First-principles data

Crystal, System, Method, Remark, Migration volume (positive if pressure raises the barrier) [Å³], "dE_m/dε for in-plane biaxial strain, (001) plane (ε > 0 in tension, min. over orientations) [meV/%]", "Maximum ∂E_m/∂ε_biax over orientations, (001) plane, tensile strain positive [meV/%]", "Lowest (signed) strain coefficient of the migration energy among orientations, under uniaxial tension along [110] [meV/%]", "Largest (most positive) strain coefficient of the migration energy among orientations, under uniaxial tension along [110] [meV/%]"
cubic GaAs, "Ni diffusing interstitially, path: the lowest for long-range travel, charge 0", HSE06, the same calculation in r2SCAN missed its lab check, -2.0, 6, 20, 1, 18